Simulation summary

We ran PW91 on cobalt digermanide in Cmmm, no. 65 and found that its N(E) within ~0.2 eV of EF is 0.662 states/eV per atom.
When RhSn in P2_13, no. 198 (+1% [110] uniaxial strain, lateral dimensions fixed) is calculated with rSCAN (remark: doubtful), the N(E) within ~0.2 eV of EF is 0.234 states/eV per atom.